First-principles data

- cyclo-CCHCHCHCHCH_ads at the Ir(100) surface: rev-vdW-DF2 (remark: this method missed its lab check) formation energy ΔEf with respect to gaseous CH4 and H2 4.56 eV